We ran r2SCAN meta-GGA on trititanium aluminide (space group I4/mmm, No. 139) and found that its computed band gap is 0.00 eV. Experimentally, Ti3Al (P63/mmc) has a band gap of 0 eV (metallic, no gap).